Computed values

## WTi2HfSi8 (Pm, No. 6), neutral silicon-site vacancy (V_Si) (site 3 of 8), 24-atom cell, chemical potentials of the pure elements
LDA results
ΔE_f: 0.5 eV

## zinc blende cadmium sulfide, neutral sulfur-site vacancy (V_S), 32-atom cell, S-rich growth conditions
AM05 results
ΔE_f: 3.2 eV

## W2S3Se (P3m1), neutral H interstitial, 24-atom cell, from the pure elements
PET-OMat-S+D3(BJ) (machine-learned potential) results
ΔE_f: 0.6 eV

## bcc tungsten, neutral tungsten self-interstitial (W_i), 32-atom cell, chemical potentials of the pure elements
EAM (force field) results
ΔE_f: 12.9 eV